Within TASK, Rb3CoH6 (Fm-3m) (+2.4% biaxial strain in the (111) plane) is found to have a median photon energy of the optical transitions of 9.155 eV.
CaNbO₆V (Cm) (+1.5% shear strain between [010] and [100]) was studied in GGA-PBEsol, where its median photon energy of the optical transitions equals 6.109 eV, its strain energy E_s equals 0.448 meV per atom and its shear stress component equals 0.748 GPa.
BiCl₆MgRb (P312) (at 3 GPa) was studied in r²SCAN, where its median photon energy of the optical transitions equals 9.190 eV.
Bi₂FInO₄ (C2/m) (-1.6% biaxial strain in the (001) plane) was studied in r²SCAN, where its median photon energy of the optical transitions equals 6.831 eV, its strain energy E_s equals 4.904 meV per atom and its avg. in-plane stress (+ = tension) equals -3.249 GPa.